wolframite-type NiMoO₄ (P2/c, no. 13) by rMS-RPBEl (remark: not the ground state) => magnetic moment 0.33 Bohr magnetons per atom